crystal & space group & functional & mean Bader charge on platinum atoms [e] & mean Bader charge on zinc atoms [e] & mean Bader charge on indium atoms [e] \\
\hline
Pt6Zn5In & Immm & r2SCAN meta-GGA & -0.71 & 0.66 & 0.94 \\